DFT results

At the r²SCAN+rVV10 level, Hg1 K1 Sb1 [P63/mmc, #194] shows a mean Bader basin volume V_Bader of K of 22.4 Å^3, a mean Bader basin volume V_Bader of Hg of 34.4 Å^3 and a mean Bader basin volume V_Bader of Sb of 43.3 Å^3.
According to DFT-r2SCAN, Sc3GaO6 [Cmc21] has a mean Bader basin volume V_Bader of Sc of 8.4 Å^3, a mean Bader basin volume V_Bader of Ga of 8.8 Å^3 and a mean Bader basin volume V_Bader of O of 12.7 Å^3.
At the r²SCAN+rVV10 level, Cl12 La7 Ru1 [R-3, #148] shows a mean Bader basin volume V_Bader of La of 23.6 Å^3, a mean Bader basin volume V_Bader of Ru of 32.8 Å^3 and a mean Bader basin volume V_Bader of Cl of 34.7 Å^3.
At the DFT-r2SCAN level, Fe5 Pt1 Rh2 [I4/mmm, #139] shows a mean Bader basin volume V_Bader of Fe of 10.8 Å^3, a mean Bader basin volume V_Bader of Rh of 16.4 Å^3 and a mean Bader basin volume V_Bader of Pt of 19.1 Å^3.
According to DFT-r2SCAN, Rh1 Si3 Y1 [Cmmm, #65] has a mean Bader basin volume V_Bader of Y of 15.0 Å^3, a mean Bader basin volume V_Bader of Rh of 21.7 Å^3 and a mean Bader basin volume V_Bader of Si of 17.2 Å^3.
According to DFT-r2SCAN, Mo1 Pt1 Ta2 [P4/mmm, #123] has a mean Bader basin volume V_Bader of Ta of 14.2 Å^3, a mean Bader basin volume V_Bader of Mo of 17.0 Å^3 and a mean Bader basin volume V_Bader of Pt of 21.0 Å^3.
At the DFT-r2SCAN level, Au1 Pd4 [Immm, #71] shows a mean Bader basin volume V_Bader of Pd of 15.1 Å^3 and a mean Bader basin volume V_Bader of Au of 17.1 Å^3.
According to DFT-r2SCAN, orthorhombic Ba2LaCu3O7 has a mean Bader basin volume V_Bader of Ba of 22.0 Å^3, a mean Bader basin volume V_Bader of La of 17.0 Å^3, a mean Bader basin volume V_Bader of Cu of 10.7 Å^3 and a mean Bader basin volume V_Bader of O of 12.3 Å^3.
According to r²SCAN+rVV10, I3 Tl1 Zn1 [P1, #1] has a mean Bader basin volume V_Bader of Tl of 34.9 Å^3, a mean Bader basin volume V_Bader of Zn of 15.2 Å^3 and a mean Bader basin volume V_Bader of I of 47.4 Å^3.
At the DFT-r2SCAN level, Ba2GdAmO6 [Fm-3m] shows a mean Bader basin volume V_Bader of Ba of 24.7 Å^3, a mean Bader basin volume V_Bader of Gd of 13.7 Å^3, a mean Bader basin volume V_Bader of Am of 13.9 Å^3 and a mean Bader basin volume V_Bader of O of 14.9 Å^3.
According to DFT-r2SCAN, ordered Mg2.5Zn0.5Pd2 [P4/mmm, #123] has a mean Bader basin volume V_Bader of Mg of 5.7 Å^3, a mean Bader basin volume V_Bader of Pd of 26.5 Å^3 and a mean Bader basin volume V_Bader of Zn of 25.7 Å^3.
At the r²SCAN+rVV10 level, Br12 Ge5 Pb1 [C2/m, #12] shows a mean Bader basin volume V_Bader of Pb of 24.5 Å^3, a mean Bader basin volume V_Bader of Ge of 17.7 Å^3 and a mean Bader basin volume V_Bader of Br of 35.5 Å^3.
According to DFT-r2SCAN, Ag6 Au1 Sn1 [P-6m2, #187] has a mean Bader basin volume V_Bader of Ag of 17.3 Å^3, a mean Bader basin volume V_Bader of Au of 20.6 Å^3 and a mean Bader basin volume V_Bader of Sn of 19.9 Å^3.
According to DFT-r2SCAN, Ag3 Ca2 Rh1 [R-3m, #166] has a mean Bader basin volume V_Bader of Ca of 14.6 Å^3, a mean Bader basin volume V_Bader of Rh of 25.6 Å^3 and a mean Bader basin volume V_Bader of Ag of 22.6 Å^3.
According to DFT-r2SCAN, Ca4CuZn [P4/mmm] has a mean Bader basin volume V_Bader of Ca of 19.8 Å^3, a mean Bader basin volume V_Bader of Cu of 44.9 Å^3 and a mean Bader basin volume V_Bader of Zn of 52.2 Å^3.
At the DFT-r2SCAN level, Mg2 O8 Sn3 [C2/m, #12] shows a mean Bader basin volume V_Bader of Mg of 5.4 Å^3, a mean Bader basin volume V_Bader of Sn of 10.0 Å^3 and a mean Bader basin volume V_Bader of O of 15.1 Å^3.